According to PBE, HfTi3Ge [I4/mmm] has a cell volume per atom of 18 Å³/atom. According to r2SCAN, Cs2Ta4O11 [P3m1] has a heat of formation of -2.9 eV/atom. According to r2SCAN, YNi3Zn2 [P6/mmm] (spin polarisation off) has a modulus of elasticity in shear of 68 GPa and an elastic modulus (E) of 175 GPa. At the r2SCAN level, RhPdSi [Pnma] shows a cell volume per atom of 14 Å³/atom.